Si2N2O (disilicon dinitride oxide), PKA on the N sublattice, sinoite structure, axes c < b < a, PKA bonded to 3 Si, 200-atom supercell, 0 K, recoil about 3° off [-100] and 76° from the nearest bond direction, impact parameter 0.2 Å to the N atom 3.9 Å ahead, single trajectory at 18.8 eV PKA energy
functional: RPBE on r²SCAN geometries
remark: not checked against measurements
max. PE over trajectory frames (perfect lattice taken as zero): 15.06 eV

CH2CHCH2 on the N/Ti-terminated (100) surface of TiN
functional: RPBE//rev-vdW-DF2
remark: the same calculation in rev-vdW-DF2 missed its lab check
energy of formation from CH4(g) and H2(g): 3.47 eV

Ti2N [P42/mnm], In migration by the vacancy mechanism, on Ti's site, paired with a vacancy of Ti
functional: RPBE on r²SCAN geometries
remark: not checked against measurements; the host rearranges differently round the pair and the lone vacancy
vacancy–solute binding energy, positive for attraction: 1.08 eV

AlAs (aluminium arsenide), Al-vacancy-assisted migration of Al-site Sn, path: the lowest for long-range travel, charge -2
functional: DFT (r2SCAN)
remark: a rival form or path lies close; not checked against measurements
lowest eigenvalue of the saddle-point elastic dipole tensor relative to the orientation-averaged ground state (positive for lattice expansion): -5.4 eV
middle eigenvalue of ΔP = P_saddle − ⟨P_ground state⟩, with ⟨ ⟩ the average over orientations (positive for lattice expansion): -1.4 eV
maximum eigenvalue of the elastic dipole difference P_saddle − ⟨P_gs⟩, with ⟨ ⟩ the average over orientations (positive = expansive): 4.2 eV

Ag solute occupying a host-atom site in the Σ5 (210)/[001] symmetric tilt GB of fcc Cu, GB area per Ag atom 0.14 nm², pulled perpendicular to the GB at 0 K with Poisson contraction suppressed, GBs spaced 12 Å apart in a 30-site bicrystal of minimum transverse size 3.6 Å, strain referred to the length L_0 of the pure bicrystal
functional: DFT (r2SCAN)
Cu–Cu separation of the most stretched neighbour pair at 0% strain: 2.37 Å
centre-to-nearest-nucleus radius of the biggest void at 0% elongation: 2.1 Å

thermal ALD of Ir on Ir(211) using Ir(hfac)(CO)2 followed by Si2H6, doses: 10 Pa for 2 s then 100 Pa for 10 s, with 5 s purges, hfac: hexafluoroacetylacetonate
functional: a mean-field microkinetic model on RPBE//rev-vdW-DF2 (worse than guessing on published processes)
remark: this model missed its lab check; every site acts as a step edge in the model; the precursor already loosens a ligand as it lands; the model has no sink for the precursor's carbon, so any that stays limits growth; no growth of Ir, with solid Ir3Si4 favoured; that may be false, as this functional puts deposition too far uphill
net Ir growth per cycle at 100 °C: 0.00 atoms/nm²
net Ir growth per cycle at 200 °C: 0.00 atoms/nm²
net Ir growth per cycle at 300 °C: 0.00 atoms/nm²
net Ir growth per cycle at 400 °C: 0.00 atoms/nm²

bare (10-10) β-Si3N4, Cl atom (bonded to Si of the surface; one of 2 alike) of reacted AlCl3 (split into AlCl (on N) and 2 × Cl (on Si)), θ = 0.76 nm⁻²
functional: r²SCAN+rVV10
remark: other products may be lower
interatomic distance of the Cl-Si bond (adsorbate to substrate): 2.03 Å
height along the surface normal, measured from the adsorbate-free slab's topmost heavy atom: 2.5 Å

GaAlAs2 (space group P-4m2) in which Mg replaces 3.12% of the Ga atoms (3.4×10²⁰ cm⁻³), long-range-ordered alloy, regularly spaced neutral dopants, constrained to the pristine r2SCAN cell, no SO coupling
functional: TASK on r²SCAN geometries
remark: not checked against measurements
Ω_cell × rms hole–dopant matrix element M_kk′ for k and k′ 0.48 Å⁻¹ apart at 0.17 eV from the band edge: 35 eV Å³

β-Ga2O3 [C2/m], Ca on Ga's site next to Fe on Ga's site, charge -1, spin 5/2, on the Ga site with 6 O at a mean 2.00 Å and the Ga site with 6 O at a mean 2.00 Å, about C1 symmetry, nucleus: O with 2 Ga at 1.82 to 1.92 Å and 1 Fe at 1.98 Å, 1.98 Å from the atom with the most spin
functional: hybrid DFT (HSE06)
principal component of A(¹⁷O) with the smallest absolute value: -9.44 MHz
principal component of A(¹⁷O) with the second-largest magnitude: -12.2 MHz
largest-magnitude principal value of the ¹⁷O hyperfine tensor: -18.6 MHz
A_iso^core(¹⁷O): 3.11 MHz

ZrO2 in the tetragonal P42/nmc phase with 6.25% aluminum and 6.25% vanadium substitution on the cation sublattice, σ = 0, single SQS configuration, Zr28Al2V2O64
functional: DFT (LDA)
remark: the same calculation in r2SCAN+rVV10 missed its lab check; the tetragonal cell is distorted, and is tetragonal only on average
energy relative to the monoclinic phase: -10.6 meV per formula unit

the second transition state in the aqueous cleavage of the Si-O bond of SiF3-OHf(OH)3 (a cluster model of a silicate of Hf) by water, 3 further explicit waters, in pure water, associative path; at this point: 2 H transfers
functional: B3LYP-D4/C-PCM
d(Si–O) for the bond to the leaving group: 1.655 Å
imaginary-mode frequency ν_i (magnitude): 404 cm⁻¹

Mo(110) (clean), band of the rock of CH3 bonded to C (mixed with the bend of CH bonded to two C and three Mo; bend of CH bonded to two C, Mo and Pt; one mode per cell) at the reacting site after the step Pt(MeCp)Me3 → Pt(MeCp)Me2* + Me*, 1.1 nm² surface cell
functional: rev-vdW-DF2
remark: such values missed their lab check in r2SCAN+rVV10; other bonds also changed, which the equation doesn't show; the product may have lower forms
harmonic normal-mode frequency: 995 cm⁻¹

indium gallium oxide (amorphous, 1 In per 5 Ga), Ga atom (with a share of the trapped electrons; neighbours O at 1.89, 1.94 and 1.95 Å; nearest metal In at 2.62 Å; 2.57 Å from the defect) at interstitial H (charge -1; as a hydroxyl; nearest metals In at 2.5 Å, Ga at 2.6 Å, Ga at 2.6 Å, In at 3.0 Å and Ga at 3.2 Å)
functional: DFT (r2SCAN)
remark: not checked against measurements; a learned potential made the glass; metals trap two of the electrons, and in HSE06 such forms are almost never as stable as charge +1; without the cell's charged background, about 0.2 eV higher per unit of positive charge; with the core hole its sign may differ
initial-state Ga 1s core-level binding energy shift relative to the Ga average in the defect-free film: 0.17 eV
ΔE_B(Ga 1s, initial state) with respect to the same site in the defect-free cell: -0.08 eV

α-cristobalite SiO2(101) with 4.9 single silanols per nm², etch step F2(g) → F (near the surface, with no covalent bond to it) + F (on the site's own Si), with none of the surface's bonds parted, where F isn't free, but shares its unpaired electron with O, 2.1 Å away (the first reaction of F2 near the Si-O back bond of (*O)3SiF), 1.63 nm² cell
functional: transition-state theory on rev-vdW-DF2//r²SCAN+rVV10
remark: r2SCAN+rVV10 missed its lab check on barriers; a lower path may exist; a spin crossing wasn't calculated; another bond may react more easily
log10(k/s⁻¹) from the adsorbed state at 25 °C: -5.7
log10(k/s⁻¹) from the adsorbed state at 250 °C: 2.1

indium zinc oxide (amorphous, 2 In per 1 Zn), O atom (bonded to 2 In and 1 Zn; to 2 In and 2 Zn without the defect; 2.56 Å from the defect) at an O vacancy (charge +2; the missing O was bonded to 2 In and 1 Zn; nearest metals In at 2.1 Å, Zn at 2.4 Å, In at 3.0 Å, Zn at 3.0 Å and In at 3.2 Å)
functional: DFT (r2SCAN)
remark: not checked against measurements; a learned potential made the glass; includes a lasting rearrangement of the glass; without the cell's charged background, about 0.2 eV higher per unit of positive charge; with the core hole its sign may differ
initial-state O 1s core-level binding energy shift relative to the O average in the defect-free film: 0.12 eV
ΔE_B(O 1s, initial state) with respect to the same site in the defect-free cell: -0.30 eV

additional potassium atom in the amorphous W36Si14N50 matrix, geometry-optimized from the largest cavities, site average
functional: DFT (r2SCAN)
remark: a learned potential made the glass
Q_B(K), relaxed site: 0.77 e
volume of the Bader basin of K at its resting site: 15.7 Å^3
magnetic moment of K at rest: 0 μB
d_NN of K at its relaxed site: 2.46 Å

orthorhombic HfO2 (hafnium(IV) oxide) [#29], La substitutional on Hf, charge 0, spin 1/2, about C1 symmetry, nucleus: O with 1 O at 2.08 Å and 4 Hf at 2.19 to 2.32 Å, 2.08 Å from the atom with the most spin
functional: r²SCAN on HSE06 geometries
remark: a lower, rearranged state exists; the electron may be partly the host's own
e²qQ/h for ¹⁷O: -5.76 MHz
atomic spin population (Voronoi partitioning): 0.372 electrons

BaZrO3 perovskite (2 Ga_Zr + 1 O vacancy per 8 f.u.), lowest-energy configuration found, zero stress, Amm2, pseudocubic axes a ≤ b ≤ c
functional: DFT (LDA)
remark: the same calculation in r2SCAN+rVV10 missed its lab check
a-axis soft-mode frequency: 211 cm⁻¹
frequency of the b-polarised soft phonon: 211 cm⁻¹
soft TO mode frequency for E ∥ c: 115 cm⁻¹
fraction of the a-axis ionic permittivity due to the soft mode: 0.21
soft-mode share of the b-axis lattice permittivity: 0.21
soft-mode share of the c-axis lattice permittivity: 0.48

GeSe glass, reaction Ge-Ge + H2S → Ge-SH + H-Ge of one molecule with one Ge-Ge bond, single site chosen for a low-energy TS: bond length 2.59 Å, Ge under attack bound to 3 Se and 1 Ge, departing Ge bound to 2 Se and 2 Ge with angles of 95°, 100° and 168° to that bond
functional: PBE0-D3(BJ) on r²SCAN+rVV10 geometries
remark: the same calculation in r2SCAN+rVV10 missed its lab check on reaction energies; a learned potential made the glass; other bonds change too
net reaction energy E_rxn (reference: molecule in vacuum and empty glass matrix, negative values favorable): 0.32 eV

monoclinic zirconium(IV) oxide, complex formed by a La substitutional on Zr and a Ti substitutional on Zr, charge 0, spin 1/2, about C1 symmetry, nucleus: La with 7 O at 2.24 to 2.50 Å, part of the defect, 4.49 Å from the atom with the most spin
functional: PBEsol on HSE06 geometries
remark: a lower, rearranged state exists; the isotropic part lacks core polarization
A_iso(¹³⁹La): 51.2 MHz
anisotropic ¹³⁹La hyperfine coupling constant b (A∥ = a + 2b): 18.2 MHz

loss of the cyclo-CCHCHCHCHCH ligand from W(cyclo-CCHCHCHCHCH)(C6H6)* to the W(110) surface, leaving W(C6H6)*
functional: rev-vdW-DF2
remark: this method puts whole depositions too far uphill; an adsorbate's ring lies on the surface, and has nearly left its metal
ΔE_r (each adsorbed species calculated separately): 0.29 eV

monolayer HfSe2 on a polar monolayer of α-In2Se3-type In2Te3, 2×2 on √3×√3 cells, rotated by 30°, the polar layer strained to fit, as the polar layer's dipole switches from away from HfSe2 to toward it
functional: rev-vdW-DF2
remark: not checked against measurements; rough, as the gap is nearly or fully closed
ESP step change (top-side vacuum minus bottom-side vacuum): 1.329 V
shift in VB offset, HfSe2 VB top minus polar-layer VB top: -0.500 eV
change in the conduction band discontinuity ΔE_c (HfSe2 minus polar layer): -0.504 eV
change in the average electrostatic potential at the HfSe2 atoms relative to that at the polar-layer atoms: 0.498 V

interstitially dissolved oxygen just under the stepped (10-15) face of ruthenium, weakest-bound O at 4.9 atoms/nm² (5/cell), most stable site at 2.15–4.3 Å depth, others still adsorbed
functional: BEEF-vdW on rescaled rev-vdW-DF2 geometries
remark: the same calculation in rev-vdW-DF2 missed its lab check on pure metals
energy with respect to surface-adsorbed O: 3.70 eV

AlN (aluminium nitride), complex formed by a Sc substitutional on Al and a H interstitial, charge 0, spin 1/2, about Cs symmetry, nucleus: Sc with 1 H at 2.03 Å and 4 N at 2.05 to 2.11 Å, part of the defect, 2.03 Å from the atom with the most spin
functional: r²SCAN on HSE06 geometries
remark: not checked against measurements; this charge is never the stable one
e²qQ/h of ⁴⁵Sc: -16.2 MHz